Computed values

1. diamond cubic Si [Fd$\bar{3}$m], Ga-C pair (Ga$_{\mathrm{Si}}$–C$_{\mathrm{i}}$), net spin 0 μB at charge +1 and 1 μB at charge 0, in a metastable form at charge 0: HISS (remark: it has rearranged away from the named sites; one vibration describes it poorly; from an extrapolated curve; such barriers missed their lab check, and real ones can be far lower) electron capture barrier E$_{b}$ (classical, CCD, initial charge state q = +1) 0.02 eV, Marcus activation energy for electron capture by the defect in charge state +1 0.02 eV
2. β-Si$_{3}$N$_{4}$ [P6$_{3}$/m], H in an interstitial position, net spin 1 μB at charge 0 and 0 μB at charge -1, in a metastable form at charge 0: r2SCAN meta-GGA (remark: one charge is never the lowest (negative U); such barriers missed their lab check, and real ones can be far lower) electron capture barrier E$_{b}$ (classical, CCD, initial charge state q = 0) 0.65 eV
3. 4H-SiC [P63mc], C on Si's site next to interstitial H, on the quasi-cubic site of Si, net spin 1 μB at charge 0 and 0 μB at charge -1: HISS (remark: such barriers missed their lab check, and real ones can be far lower) electron capture barrier E$_{b}$ (classical, CCD, initial charge state q = 0) 0.04 eV, Marcus activation energy for electron capture by the defect in charge state 0 0.00 eV, Marcus barrier height for hole trapping at the defect with charge -1 1.71 eV
4. baddeleyite-type HfO$_{2}$, Zr-H pair (Zr$_{\mathrm{Hf}}$–H$_{\mathrm{i}}$), net spin 1 μB at charge 0 and 0 μB at charge -1, in a metastable form at charge 0: r2SCAN meta-GGA (remark: one charge is never the lowest (negative U); the host also self-traps holes; from an extrapolated curve; such barriers missed their lab check, and real ones can be far lower) classical barrier to hole trapping by the defect in charge state -1, from configuration-coordinate curves 0.06 eV
5. ZnGaInO$_{4}$ [P2/m], N on the O site, with its cations ordered, on the O site with 2 Ga + 2 Zn neighbours at a mean 2.03 Å, net spin 2 μB at charge +1 and 1 μB at charge 0, in a metastable form at charge +1: DD-r2SCAN (remark: one charge is never the lowest (negative U); from an extrapolated curve; such barriers missed their lab check, and real ones can be far lower) classical barrier to hole trapping by the defect in charge state 0, from configuration-coordinate curves 0.00 eV
6. α-quartz SiO$_{2}$ [P3$_{2}$21], Zn on the Si site, net spin 2 μB at charge +2 and 1 μB at charge +1: HISS (remark: it has rearranged away from the named sites; the same atoms are lower as another defect; the spin is unsure; the carrier changes its orbital on the way; a real capture probably passes through an excited state; from an extrapolated curve; such barriers missed their lab check, and real ones can be far lower) classical barrier to hole trapping by the defect in charge state +1, from configuration-coordinate curves 0.11 eV
7. beta-Ga$_{2}$O$_{3}$ [C2/m], Cu on the Ga site, on the Ga site with 6 O neighbours at a mean 2.00 Å, net spin 3 μB at charge +1 and 2 μB at charge 0: HISS (remark: from an extrapolated curve; such barriers missed their lab check, and real ones can be far lower) electron capture barrier E$_{b}$ (classical, CCD, initial charge state q = +1) 1.92 eV
8. α-Al$_{2}$O$_{3}$ [R$\bar{3}$c], Ir on the Al site, net spin 2 μB at charge +2 and 1 μB at charge +1: HSE06 hybrid DFT (remark: from an extrapolated curve; such barriers missed their lab check, and real ones can be far lower) classical barrier to hole trapping by the defect in charge state +1, from configuration-coordinate curves 0.01 eV
9. α-GaN, Mo on the Ga site, net spin 1 μB at charge +2 and 2 μB at charge +1: HISS (remark: such barriers missed their lab check, and real ones can be far lower) electron capture barrier E$_{b}$ (classical, CCD, initial charge state q = +2) 1.49 eV, Marcus activation energy for electron capture by the defect in charge state +2 1.35 eV, Marcus barrier height for hole trapping at the defect with charge +1 0.15 eV
10. monoclinic ZrO2 [P21/c], Te on O's site, on the O site with 3 Zr neighbours at a mean 2.09 Å, net spin 0 μB at charge +8 and 1 μB at charge +7: DD-r2SCAN (remark: it has rearranged away from the named sites; one charge is never the lowest (negative U); an unsure charge correction; one vibration describes it poorly; the host also self-traps holes; such barriers missed their lab check, and real ones can be far lower) classical barrier to hole trapping by the defect in charge state +7, from configuration-coordinate curves 0.00 eV, Marcus barrier height for hole trapping at the defect with charge +7 0.00 eV
11. bixbyite In2O3 [Ia-3], Mo on In's site, on the In site with 6 O neighbours at a mean 2.19 Å, net spin 1 μB at charge +2 and 2 μB at charge +1, in a metastable form at charge +2: r2SCAN meta-GGA (remark: from an extrapolated curve; such barriers missed their lab check, and real ones can be far lower) electron capture barrier E$_{b}$ (classical, CCD, initial charge state q = +2) 0.14 eV, Marcus activation energy for electron capture by the defect in charge state +2 0.14 eV
12. zinc blende Si$_{0.5}$Ge$_{0.5}$, Ni on the Si site, an ordered alloy, net spin 1 μB at charge +1 and 2 μB at charge 0: HISS (remark: the same atoms are lower as another defect; the spin is unsure; a real capture probably passes through an excited state; such barriers missed their lab check, and real ones can be far lower) classical barrier to hole trapping by the defect in charge state 0, from configuration-coordinate curves 0.00 eV, Marcus barrier height for hole trapping at the defect with charge 0 0.00 eV
13. zinc blende InP [F$\bar{4}$3m], H in an interstitial position, net spin 1 μB at charge 0 and 0 μB at charge -1, in a metastable form at charge 0: HISS (remark: one charge is never the lowest (negative U); such barriers missed their lab check, and real ones can be far lower) electron capture barrier E$_{b}$ (classical, CCD, initial charge state q = 0) 0.20 eV, Marcus activation energy for electron capture by the defect in charge state 0 0.10 eV, Marcus barrier height for hole trapping at the defect with charge -1 0.02 eV